Simulation summary

We ran HSE06 on amorphous Se₆₄.₅Ge₂₂.₅Sb₁₃ (remark: a learned potential made the glass) and found that its calculated bandgap without tail states is 2.29 eV.

We ran HSE06 on amorphous Te₅₄.₁As₂₇Se₁₁.₉Ge₇ (remark: a learned potential made the glass) and found that its calculated bandgap without tail states is 1.43 eV.

We ran HSE06 on amorphous Se₂₈.₆S₂₇.₄Ge₁₅Si₁₅Sb₁₄ (remark: a learned potential made the glass) and found that its calculated bandgap without tail states is 2.18 eV.

We ran HSE06 on amorphous Se₄₄As₂₇Sb₁₈Si₁₁ (remark: a learned potential made the glass) and found that its calculated bandgap without tail states is 2.02 eV.

We ran HSE06 on amorphous Ge28Ga9Se63 (remark: a learned potential made the glass) and found that its calculated bandgap without tail states is 2.16 eV.

When amorphous Se₄₂Ge₄₀S₁₈ is calculated with HSE06 (remark: a learned potential made the glass), the calculated bandgap without tail states is 2.25 eV.

We ran r2SCAN+D3 on amorphous Ge37Se39.1Te23.9 (remark: a learned potential made the glass) and found that its calculated bandgap without tail states is 1.21 eV.

When amorphous Te₆₆Ge₂₂Si₁₂ is calculated with HSE06 (remark: a learned potential made the glass), the calculated bandgap without tail states is 1.42 eV.

We ran HSE06 on amorphous Te₄₉.₂Ge₄₀Se₁₀.₈ (remark: a learned potential made the glass) and found that its calculated bandgap without tail states is 1.36 eV.

When amorphous Se₄₉Ge₃₀As₁₁Si₁₀ is calculated with HSE06 (remark: a learned potential made the glass), the calculated bandgap without tail states is 1.95 eV.

We ran r2SCAN+D3 on amorphous Sb25Ge12.5Se34.4S28.1 (remark: a learned potential made the glass) and found that its calculated bandgap without tail states is 1.95 eV.

We ran HSE06 on amorphous Se₈₃Si₁₇ (remark: a learned potential made the glass) and found that its calculated bandgap without tail states is 2.53 eV.

We ran HSE06 on amorphous S₇₉Ge₂₁ (remark: a learned potential made the glass) and found that its calculated bandgap without tail states is 3.20 eV.

When amorphous As15Ga6Se68.7Te10.3 is calculated with HSE06 (remark: a learned potential made the glass), the calculated bandgap without tail states is 1.87 eV.

When amorphous Se₆₅Ge₃₅ is calculated with HSE06 (remark: a learned potential made the glass), the calculated bandgap without tail states is 2.15 eV.

When amorphous Te₈₄Sb₁₁Ge₅ is calculated with HSE06 (remark: a learned potential made the glass), the calculated bandgap without tail states is 1.07 eV.